SnGe3 (#160) by DFT (PBEsol) => density of states within about 0.2 eV of the Fermi level 0.069 states/eV per atom
HfTaAg (P4/nmm) by DFT-LDA => density of states within about 0.2 eV of the Fermi level 0.850 states/eV per atom
Ta3Ru (#225) by OFR2 => density of states within about 0.2 eV of the Fermi level 0.600 states/eV per atom, mean Fermi velocity 5.134 10⁵ m/s
Ta4Au (#69), -1% biaxial strain parallel to (010) by DFT (PBEsol) => density of states within about 0.2 eV of the Fermi level 0.900 states/eV per atom, energy relative to the unstrained cell 2.113 meV/atom, mean in-plane stress, positive in tension -2.649 GPa
Hf4CoSi (#97) by HSE06 hybrid DFT => density of states within about 0.2 eV of the Fermi level 0.749 states/eV per atom
MgGa4 (#87) by r2SCAN+D4 => density of states within about 0.2 eV of the Fermi level 0.395 states/eV per atom
V5Pt (#65) by DFT (PBEsol) => density of states within about 0.2 eV of the Fermi level 0.719 states/eV per atom, shear modulus (Hill average) 94.91 GPa, Young's modulus (Hill average) 250.0 GPa, Poisson's ratio (Hill average) 0.317, longitudinal speed of sound in a polycrystal 6.119 km/s, transverse speed of sound in a polycrystal 3.166 km/s
Au2Al (#225) by HISS => density of states within about 0.2 eV of the Fermi level 0.282 states/eV per atom, mean Fermi velocity 15.69 10⁵ m/s
ZrZnSi (#187) by HISS => density of states within about 0.2 eV of the Fermi level 0.111 states/eV per atom
Nb3W5 (#229) by HISS => density of states within about 0.2 eV of the Fermi level 0.484 states/eV per atom
FeRhCoSi (#216), +2% uniaxial deformation along [001] by HSE06 hybrid DFT => density of states within about 0.2 eV of the Fermi level 0.127 states/eV per atom, spin polarisation near the Fermi level 91.36 %, largest spin moment on one atom 3.554 μB, energy relative to the unstrained cell 2.407 meV/atom, uniaxial stress, positive in tension 3.446 GPa
Co3N (#182), +0.75% uniaxial deformation along [0001] by DFT-LDA => density of states within about 0.2 eV of the Fermi level 1.332 states/eV per atom, spin polarisation near the Fermi level -38.53 %, largest spin moment on one atom 0.769 μB
Zr4GaSiC2 (P-6m2) by r2SCAN meta-GGA => density of states within about 0.2 eV of the Fermi level 0.347 states/eV per atom
Pd5Pt (#123) by MN12-L => density of states within about 0.2 eV of the Fermi level 1.806 states/eV per atom
ZrAl2Mn3 (#123) by DFT-LDA (remark: doubtful: it relaxed to a cell whose proportions differ from the given one's by over 8%) => density of states within about 0.2 eV of the Fermi level 1.021 states/eV per atom, spin polarisation near the Fermi level -64.40 %, largest spin moment on one atom 1.658 μB
TiZn2Sb (#119), same cell size and shape as ZrZn2Sb by DFT-LDA => density of states within about 0.2 eV of the Fermi level 0.548 states/eV per atom, mean Fermi velocity 3.635 10⁵ m/s
Lu2ZrN3 (#164), same cell size and shape as Y2ZrN3 by r2SCAN meta-GGA => density of states within about 0.2 eV of the Fermi level 0.175 states/eV per atom, Drude plasma energy (mean over directions) 4.519 eV, Drude plasma energy (in the basal plane) 5.107 eV, Drude plasma energy (along c) 3.014 eV, resistivity times mean free path, ρλ (mean over directions) 19.27 10⁻¹⁶ Ω m², resistivity times mean free path, ρλ (in the basal plane) 15.23 10⁻¹⁶ Ω m²
VCo3Al2 (#123), [001] axis strained by +2.4%, remaining dimensions unchanged by HISS => density of states within about 0.2 eV of the Fermi level 0.354 states/eV per atom, spin polarisation near the Fermi level -13.80 %, largest spin moment on one atom 1.705 μB
MgZrRuCu (#99) by DFT (PBEsol) (remark: doubtful) => density of states within about 0.2 eV of the Fermi level 0.706 states/eV per atom, mean Fermi velocity 3.106 10⁵ m/s
Ta3NbAsBi3 (#8) by r2SCAN+SOC => density of states within about 0.2 eV of the Fermi level 0.323 states/eV per atom
V2Ru3 (I4/mmm) by DFT (PBEsol) => density of states within about 0.2 eV of the Fermi level 0.894 states/eV per atom, shear modulus (Hill average) 103.4 GPa, Young's modulus (Hill average) 274.7 GPa, elastic constant C11 399.5 GPa, elastic constant C12 201.1 GPa, elastic constant C13 204.4 GPa
TiMnMo (#74) by DFT (PBEsol) => density of states within about 0.2 eV of the Fermi level 1.005 states/eV per atom, spin polarisation near the Fermi level 12.57 %, shear modulus (Hill average) 56.10 GPa, Young's modulus (Hill average) 154.1 GPa, largest spin moment on one atom 0.455 μB, Poisson's ratio (Hill average) 0.373
SnGe6Si (#160) by DFT (PBEsol) => density of states within about 0.2 eV of the Fermi level 0.034 states/eV per atom
PtAu3 (#123) by r2SCAN meta-GGA => density of states within about 0.2 eV of the Fermi level 0.386 states/eV per atom, mean Fermi velocity 8.128 10⁵ m/s, shear modulus (Hill average) 25.10 GPa, Young's modulus (Hill average) 71.93 GPa, elastic constant C11 204.4 GPa, elastic constant C12 156.8 GPa
Ti2Cu (#139) by r2SCAN meta-GGA => density of states within about 0.2 eV of the Fermi level 0.469 states/eV per atom, mean Fermi velocity 3.609 10⁵ m/s, Drude plasma energy (mean over directions) 3.541 eV, Drude plasma energy (in the basal plane) 3.680 eV, Drude plasma energy (along c) 3.246 eV, resistivity times mean free path, ρλ (mean over directions) 16.87 10⁻¹⁶ Ω m²
TaW2Cr (#44) by HSEsol => density of states within about 0.2 eV of the Fermi level 0.311 states/eV per atom, mean Fermi velocity 7.886 10⁵ m/s
VTaNb (#156) by r2SCAN meta-GGA => density of states within about 0.2 eV of the Fermi level 1.464 states/eV per atom, mean Fermi velocity 3.060 10⁵ m/s, Drude plasma energy (mean over directions) 5.934 eV, Drude plasma energy (in the basal plane) 5.831 eV, Drude plasma energy (along c) 6.135 eV, resistivity times mean free path, ρλ (mean over directions) 5.895 10⁻¹⁶ Ω m²
NbAsS (Immm) by r2SCAN+D3(BJ)+SOC => density of states within about 0.2 eV of the Fermi level 0.775 states/eV per atom
Mn2RuSi (#47) by optB86b-vdW (remark: doubtful) => density of states within about 0.2 eV of the Fermi level 0.623 states/eV per atom, mean Fermi velocity 2.359 10⁵ m/s, spin polarisation near the Fermi level 85.64 %, largest spin moment on one atom 2.680 μB
Cu2Zn3 (#166), same cell size and shape as Pd2Zn3 by r2SCAN meta-GGA => density of states within about 0.2 eV of the Fermi level 0.226 states/eV per atom
MgIn8 (#139) by PBEsol+D3(BJ) (remark: doubtful) => density of states within about 0.2 eV of the Fermi level 0.384 states/eV per atom
BaPdAgSnGe (Imm2) by HSE06 hybrid DFT => density of states within about 0.2 eV of the Fermi level 0.418 states/eV per atom